Calculated properties

Crystal & System & Method & Remark & ²⁷Al quadrupolar coupling constant [MHz] & net spin within the atom's Voronoi cell [electrons] \\
\hline
corundum (Al$_2$O$_3$) & $\mathrm{H_{i}}$, charge 0, spin 1/2, about S6 symmetry, nucleus: Al with 6 O at 1.85 to 1.97 Å, 5.51 Å from the atom with the most spin, mean of 6 alike & r2SCAN on HSE06 geometries & this charge is never the stable one & 1.89 & 0.000 \\